Calculated properties

Within DFT (LDA), Pb substituting for Bi (site 3 of 4) in ScBi4SbTe9 (space group Cm) (1 in 12) (remark: doubtful: it includes the strain energy of another functional's geometry) is found to have a substitution energy of 0.0 eV.
Within r2SCAN+rVV10, Br_S in ordered FeS0.5Se0.5 (space group P4mm) (site fraction 1/8) is found to have a density of states within about 0.4 eV of the Fermi level of 0.502 states/eV per atom, a spin polarisation near the Fermi level of -6.36 %, a net spin moment of the cell of 56.76 μB and a largest spin moment on one atom of 3.326 μB.